r2SCAN+rVV10 run on Ga2Sn2O3 [C2/m] finished: density = 6.56 g/cm³, energy above competing phases = 61 meV/atom, cohesive energy = 4.55 eV/atom, states at Fermi level = 0.16 per eV per atom